Within DFT (PBE), CdF$_{8}$Sr$_{3}$ [Pm$\bar{3}$m] is found to have a mean electron mass of 0.59 m_e. TiNbMo2N4 [Cm] (at 1.5 GPa) was studied in DFT (PBE), where its volume equals 10.3 Å³/atom.